Simulation summary

formula & space group & functional & result \\
\hline
Y4SiSe3 & Cmmm & r2SCAN & unscreened plasma frequency 4.04 eV; RMS Fermi velocity 6.62 ×10⁵ m/s; ρ_0 × λ 21.1 ×10⁻¹⁶ Ω m²; lowest Drude plasma frequency 3.93 eV; max. plasma freq. 4.13 eV; best-axis ρλ 20.6 ×10⁻¹⁶ Ω m² \\
Ti4CN3 & R-3m & r2SCAN & bare conduction-electron plasma energy E_p 6.32 eV; lowest bare plasma energy over all polarisations 5.56 eV; lowest-energy plasmon 12.52 eV; −Re(ε)/Im(ε) at a wavelength of 633 nm 0.65; solar-weighted absorptance of an optically thick sample 36 %; luminous transmittance T_lum for a 10 nm thin film 61 % \\
La2Ni4Ge3P & P-4m2 & r2SCAN & nearest-neighbour bond length d(Ni–Ge) 2.34 angstrom; nearest-neighbour bond length d(Ni–P) 2.34 angstrom; nearest-neighbour bond length d(La–Ge) 3.15 angstrom \\
Mg2TiRh5B2 & P4/mbm & r2SCAN & resistivity × MFP, worst axis 30.8 ×10⁻¹⁶ Ω m² \\
CsNaMg2Bi2 & P4mm & r2SCAN shifted to the HSE06 gap+SOC & ordinary index n_o at 589 nm (E ⊥ c) 3.60; refractive index along the c axis at 589 nm 3.50 \\
Pt(NH3)2(OH)Cl·H2O & P2_1/c & r2SCAN+rVV10 & ⟨q_Bader⟩(N) -1.09 e; ⟨q_Bader⟩(H) 0.50 e; ⟨q_Bader⟩(Pt) 0.71 e; ⟨q_Bader⟩(O) -1.23 e; ⟨q_Bader⟩(Cl) -0.57 e \\
Hf2FeAu & P4/mmm & r2SCAN & unscreened plasma frequency 4.50 eV; RMS Fermi velocity 4.80 ×10⁵ m/s; ρ_0 × λ 12.5 ×10⁻¹⁶ Ω m²; lowest Drude plasma frequency 2.75 eV; max. plasma freq. 5.15 eV; best-axis ρλ 9.74 ×10⁻¹⁶ Ω m² \\
Tb3Mn3Ga2Si & P-62m & r2SCAN & EFG V_zz (Mn) 3.28 ×10²¹ V/m²; quadrupole asymmetry parameter for manganese 0.82; absolute value of eQV_zz/h at the manganese nucleus 26.2 MHz; highest-frequency Mn NQR line 7.13 MHz; EFG V_zz (Ga) 3.10 ×10²¹ V/m²; quadrupole asymmetry parameter for gallium 0.90 \\